Calculated properties

Within r2SCAN, missing O atom with 2 H atoms added, near the boundary of amorphous SiO2 on amorphous InGaZnO4 (0.8 Å into the amorphous InGaZnO4 from interface 1) (remark: one site in one model; a lower structure may be missing; the passivant doesn't stay bonded at the defect; includes a wider rearrangement of the stack; an unsure charge correction; its depth differs with its charge; not checked against measurements) is found to have a binding energy (positive if bound) relative to 2 separate atoms of interstitial H 4.1 Å into the amorphous SiO2 (Fermi level at the VBM of amorphous InGaZnO4) of 2.21 eV and a binding energy (positive if bound) relative to 2 separate atoms of interstitial H 4.1 Å into the amorphous SiO2 (Fermi level at the CBM of amorphous InGaZnO4) of 2.21 eV.